{"formula": "Ta5MnFe4", "sg": "#123", "xc": "DFT-r2SCAN", "lightness in the CIE L*a*b* color space": 79, "color coordinate a*": 0.00, "CIELAB b*": 0.00, "metric chroma C*ab": 0.00}
{"formula": "La3As2Se", "sg": "#164", "xc": "r²SCAN+rVV10", "lightness in the CIE L*a*b* color space": 62, "color coordinate a*": -3, "CIELAB b*": 1, "metric chroma C*ab": 3}
{"formula": "Sn6SbTe3S2", "sg": "C2/m", "xc": "r²SCAN+rVV10", "lightness in the CIE L*a*b* color space": 87, "color coordinate a*": -1, "CIELAB b*": 1, "metric chroma C*ab": 1}
{"formula": "La3Pt2Zn4", "sg": "#12", "xc": "DFT-r2SCAN", "lightness in the CIE L*a*b* color space": 82, "color coordinate a*": 3, "CIELAB b*": 18, "metric chroma C*ab": 18}
{"formula": "Mg3Cu4Al7", "sg": "#12", "xc": "DFT-r2SCAN", "lightness in the CIE L*a*b* color space": 88, "color coordinate a*": 1, "CIELAB b*": -2, "metric chroma C*ab": 3}
{"formula": "SrZn2AlGe", "sg": "#107", "xc": "DFT-r2SCAN", "lightness in the CIE L*a*b* color space": 76, "color coordinate a*": -3, "CIELAB b*": -2, "metric chroma C*ab": 4}
{"formula": "Sc4RuAl3", "sg": "P4/mmm", "xc": "DFT-r2SCAN", "lightness in the CIE L*a*b* color space": 80, "color coordinate a*": 1, "CIELAB b*": 4, "metric chroma C*ab": 4}
{"formula": "Mg3Ni2Ga", "sg": "#227", "xc": "DFT-r2SCAN", "lightness in the CIE L*a*b* color space": 86, "color coordinate a*": -3, "CIELAB b*": 9, "metric chroma C*ab": 9}